Calculated properties

compound & symmetry & case & method & result \\
\hline
In3Ga2Al3P8 & Pm & - & PBEsol & bulk modulus B 78 GPa \\
ordered Ga$_{0.8}$Al$_{0.2}$P$_{0.8}$Sb$_{0.2}$ & Cm & - & PBEsol & bulk modulus B 76 GPa \\
Eu$_{2}$CN$_{2}$Cl$_{2}$ & C2/m & (100) facet, 9.4 Å thick & PET-OMat-S (machine-learned potential) & γ$_{surf}$ 0.57 J/m2 \\
ZnInAsSe & R3m & (11$\bar{2}$0) facet, 16.7 Å thick & HISS & computed minimum direct band gap 1.846 eV \\
TaW$_{2}$MoP$_{4}$ & P3m1 & substitutional Sb impurity at the P site (next to 3 Mo and 3 W), 1 out of 16 & PET-MAD-S 1.6 (machine-learned potential) & substitution energy 2.81 eV \\
PtCu$_{2}$ & - & film, in (001) orientation,, film thickness ~11 Å & vdW-DF-cx & work function φ 5.45 eV \\
Bi$_{2}$S$_{2}$Se & - & two-dimensional crystal & HISS & EA 5.28 eV \\
CoAg$_{2}$Cu & R3m & - & PET-OMat-S (machine-learned potential) & VRH shear modulus G 36.41 GPa; polycrystalline Young's modulus (Hill) 98.95 GPa; c$_{11}$ 188.4 GPa; c$_{12}$ 99.63 GPa; c$_{13}$ 74.46 GPa; c$_{33}$ 179.4 GPa \\
Ru$_{2}$CuAl$_{3}$ & Pmma & (001) facet, 12.6 Å thick & MS1 & work function φ 4.78 eV \\
Zn$_{2}$VO$_{4}$ & Imma & substitutional Li impurity at the Zn site (4-fold site), 1 out of 8 & LDA+U & total spin magnetic moment of the cell 3 μ_B; maximum spin magnetic moment on a single atom 0.939 μ_B \\
NbMn2S6 & C2/m & sheet, 2 layers & rVV10 & net magnetization 0.58 μ_B/atom \\
Sc$_{4}$InAlN$_{6}$ & Pmm2 & neutral N vacancy defect (site 4 of 6), vs. pure elements, 48 atoms/cell & PBEsol & formation enthalpy 2.36 eV \\